{"compound": "intermetallic ZrAuGa", "space_group": "F-43m", "method": "r2SCAN", "ΔHf [eV/atom]": -0.65}
{"compound": "Pb2SSe", "space_group": "Fmmm", "method": "BEEF-vdW", "remark": "doubtful", "hole effective mass mh* harmonically averaged over directions [m₀]": 0.141}
{"compound": "molybdenum rhenium tin sulfide MoReSn2S8", "space_group": "P-6m2", "system": "Bi at the Mo position (Bi_Mo), 1 in 4", "method": "HSE06+D3(BJ)", "remark": "doubtful: the cells may differ in a second way, such as a distortion that only some of them made, so their differences needn't come from the stated change", "DOS within ~0.4 eV of EF [states/eV per atom]": 0.118}
{"compound": "intermetallic TiNb2Ga4", "space_group": "I4/mmm", "system": "Hf at the Ti position (Hf_Ti), 1 in 4", "method": "HSE12", "DOS within ~0.4 eV of EF [states/eV per atom]": 0.227}
{"compound": "zirconium titanium nitride Zr3Ti2N5", "space_group": "I4/mmm", "system": "neutral Ti-on-Zr antisite defect (Ti_Zr) (site 2 of 2), 50-atom cell", "method": "r2SCAN", "mean radial shift ⟨Δr⟩ of the defect's first neighbours (negative if inward) [Å]": -0.046, "largest displacement of a host atom [Å]": 0.079}
{"compound": "La2Fe2Al2C", "space_group": "C2/m", "system": "(010) surface, 10.5 Å film", "method": "HISS+SOC", "calculated bandgap [eV]": 0.00}
{"compound": "indium gallium selenide In2GaSe3", "space_group": "C2/m", "system": "neutral Ga-on-In antisite defect (Ga_In) (next to 1 In and 3 Se), 36-atom cell", "method": "LDA", "calculated largest eigenvalue gap in the neighborhood of the Fermi level [eV]": 0.812, "calculated HOMO-LUMO energy gap ΔEHL [eV]": 0.812}
{"compound": "MnSb4Se7", "space_group": "C2/m", "system": "neutral O in an interstitial position (O_i), 36-atom cell, from the pure elements", "method": "BEEF-vdW", "remark": "not the ground state; doubtful: it includes the strain energy of another functional's geometry", "ΔEf [eV]": -1.08}